DFT results

A substitutional germanium impurity at the tellurium site (GeTe) in kotulskite (PdTe) (1 in 16) was studied in r2SCAN+rVV10, where its DOS near EF (about ±0.4 eV) equals 0.494 states/eV per atom.
CoAuSn2 [P-3m1] was studied in PET-OMat-S (machine-learned potential), where its enthalpy of formation equals -0.1 eV atom⁻¹.
Within revTPSS, a neutral vacant manganese site (VMn) in NaMnO4 [P2_1/c, No. 14] (24-atom cell, from the pure elements) (remark: doubtful: it includes the strain energy of another functional's geometry) is found to have a formation energy of 5.7 eV.
Within DFT (r2SCAN), a substitutional strontium impurity at the barium site (SrBa) in BaPtPdAl2 [Cmme, No. 67] (1 in 6) is found to have a substitution energy of -0.4 eV.
UAgCu4 [F-43m, No. 216] was studied in hybrid DFT (HSE06) (remark: not the ground state), where its maximum atom-resolved spin moment equals 2.019 Bohr magnetons.
A substitutional platinum impurity at the cobalt site (Pt_Co) in A15 V3Co (1 in 8) was studied in DFT (r2SCAN), where its substitution energy equals -1.2 eV.
Within DFT (r2SCAN), Al4InGaN2As4 [Cm] is found to have an average nearest-neighbor distance for indium atoms of 2.248 angstrom and an average nearest-neighbor distance for aluminum atoms of 2.080 angstrom.
Cu4CdHgSi2O8 [Pm] was studied in hybrid DFT (HSE06), where its computed electronic band gap equals 0.4 eV.
Within DFT (r2SCAN), a substitutional gold impurity at the copper site (AuCu) (next to 3 Ca and 6 Mg) in CaMgCu [P31m, No. 157] (1 in 18) is found to have a DOS near EF (about ±0.4 eV) of 0.570 states/eV per atom.
Within rev-vdW-DF2, a (110) slab of ScRh4 [I4/m, No. 87] (8.6 Å film) is found to have a DOS near EF (about ±0.2 eV) of 1.577 states/eV per atom.
CaZn [R-3m, No. 166] was studied in TM, where its DOS near EF (about ±0.2 eV) equals 0.776 states/eV per atom and its avg. Fermi velocity vF equals 4.942 10⁵ m/s.
Within DFT (PBEsol), Ag4CuIn [P4/mmm, No. 123] is found to have a DOS near EF (about ±0.2 eV) of 0.285 states/eV per atom, a G_Hill of 21.88 GPa, a Hill Young's modulus EH of 61.45 GPa, a C11 of 125.9 GPa, a C12 of 90.18 GPa and a C13 of 103.3 GPa.
Within optB88-vdW, a neutral vacant scandium site (VSc) (site 1 of 7) in Sc14HfTi [Amm2, No. 38] (32-atom cell, from the pure elements) (remark: doubtful: it includes the strain energy of another functional's geometry) is found to have a formation energy of 1.8 eV.
Within r2SCAN+rVV10, the (110) surface of MnCo5Ga4 [P4/mmm] (8.0 Å film) (remark: doubtful) is found to have a DOS near EF (about ±0.2 eV) of 0.495 states/eV per atom, a spin polarisation near the Fermi level of -6.52 % and a maximum atom-resolved spin moment of 3.677 Bohr magnetons.
Within DFT (r2SCAN), a substitutional zinc impurity at the indium site (ZnIn) (next to 2 As and 2 P) in In3Ga2P4As [I-4m2, No. 119] (1 in 9) is found to have a unit-cell edge length a of 4.018 angstrom, a c-axis length of 29.13 angstrom, an avg. dopant–NN distance (4 neighbors) of 2.411 angstrom and an atomic volume change ΔΩ/Ω0 of -1.801 %.
Within DFT (PBEsol), a substitutional cobalt impurity at the nickel site (CoNi) (next to 8 Ni and 4 Ti) in Ti3Ni13 [P-6m2, No. 187] (1 in 39) (remark: doubtful) is found to have a net spin magnetisation per cell of 7.743 Bohr magnetons.